Simulation summary

Formula; Space group; System; Method; Calculated band gap [eV]
SnAu₂(101) surface; I4/mmm, tetragonal; 13.6 Å film; r²SCAN+SOC; 0.00